(001)-oriented ferroelectric PbZr₀.₅Ti₀.₅O₃ film (P4mm) sandwiched between short-circuited TiC(001) electrodes, 17 cation planes thick, ending in PbO, ordered alloy, rock-salt TiC strained to fit the film, abrupt single-domain model, at the interface that the polarization points away from | r²SCAN+rVV10 (remark: not checked against measurements; the electrode is strained by up to 7.7%) | O(film)–Ti(electrode) contacts per unit interface area: 6.3 per nm² | minimum d(O–Ti) across the interface (film O, electrode Ti): 1.81 Å | mean interfacial bond length between film O and electrode Ti: 1.83 Å | Pb(film)–Ti(electrode) contacts per unit interface area: 31.4 per nm² | minimum d(Pb–Ti) across the interface (film Pb, electrode Ti): 3.20 Å | mean interfacial bond length between film Pb and electrode Ti: 3.53 Å